Computed values

Calculations on chalcopyrite CaGeN₂ with phonons at Γ and the response to a field (r²SCAN) yield an AMSET input static dielectric constant ε_0 of 14.7 and a ħω_po of 59 meV.
With r2SCAN, we obtain for FeTi₂O₅ (Cmcm) a phonon mean free path at 50% cumulative lattice thermal conductivity at room temperature (BTE, r2SCAN) of 45.8 nm and a r2SCAN BTE 4ph share of heat-carrying phonon scattering at room temperature of 9.9 %.
Calculations on Ba₃SrTa₂O₉ (P6₃/mmc) with MPB, on r²SCAN with the gap of HSE06 yield a minimum waveguide pitch (two guides, λ = 633 nm) of 1214 nm.
With Boltzmann equation in the hybrid HSE06, we obtain for MgCd₃S₄ (P4̄3m) a ratio of coherences' conductivity κ_C to total lattice thermal conductivity at room temperature (Boltzmann equation, HSE06) of 1.60 %, a max/min LTC anisotropy at room temperature (DFT-HSE06 + BTE) of 1.00, a lowest directional lattice thermal conductivity at room temperature from the Boltzmann transport equation with HSE06 of 10.13 W/m·K, an average phonon broadening relative to mode frequency at room temperature from the BTE with the HSE06 hybrid functional of 1.65 % and a κ_l,avg (HSE06, T = 300 K) of 10.1 W/m·K.